Simulation summary

| crystal | space group | case | method | remark | surface formation energy [J/m^2] |
|---|---|---|---|---|---|
| La2PdAs (001) | Cmcm | 8.7 Å slab | HSEsol | doubtful: it includes the strain energy of another functional's geometry | 1.19 |